DFT results

| formula | space group | theory | result |
|---|---|---|---|
| Ge2Se3S | Cm | r2SCAN+rVV10 | shortest Ge–S distance 2.24 angstrom; shortest Ge–Se distance 2.36 angstrom |
| AuAgHf | P4/mmm | DFT (r2SCAN) | shortest Ag–Au distance 2.88 angstrom; shortest Hf–Ag distance 2.91 angstrom; shortest Hf–Au distance 2.91 angstrom |
| Rb6I5Br | C2/m | r2SCAN+rVV10 | shortest Rb–Br distance 3.50 angstrom; shortest Rb–I distance 3.61 angstrom |
| RuTb₂Ge₂ | C2/m | DFT (r2SCAN) | shortest Ru–Ge distance 2.44 angstrom; shortest Tb–Ge distance 2.91 angstrom |
| AlRhHf | Pnma | DFT (r2SCAN) | shortest Rh–Al distance 2.52 angstrom; shortest Hf–Rh distance 2.59 angstrom |
| GdNi2O4 | C2/c | r2SCAN+U | shortest Ni–O distance 1.79 angstrom; shortest Gd–O distance 2.32 angstrom |
| Mo₄Nb₂Ge₃C₃ | C2/c | DFT (r2SCAN) | shortest Mo–C distance 2.14 angstrom; shortest Nb–C distance 2.18 angstrom; shortest Mo–Ge distance 2.68 angstrom |
| Ag2SnTe2 | C2/c | r2SCAN+rVV10 | shortest Ag–Te distance 2.72 angstrom; shortest Ag–Sn distance 3.07 angstrom |
| NpLa₃K₄Te₈ | R-3m | r2SCAN+rVV10 | shortest Np–Te distance 3.19 angstrom; shortest La–Te distance 3.23 angstrom; shortest K–Te distance 3.51 angstrom |
| silver orthosilicate | P4₂/n | DFT (r2SCAN) | shortest Si–O distance 1.64 angstrom; shortest Ag–O distance 2.12 angstrom |
| CaAcPH2 | Cmcm | DFT (r2SCAN) | shortest Ca–H distance 2.28 angstrom; shortest Ac–H distance 2.56 angstrom; shortest Ca–P distance 2.91 angstrom |
| CsRbHCl | R3m | r2SCAN+rVV10 | shortest Rb–H distance 3.07 angstrom; shortest Cs–H distance 3.18 angstrom; shortest Rb–Cl distance 3.25 angstrom |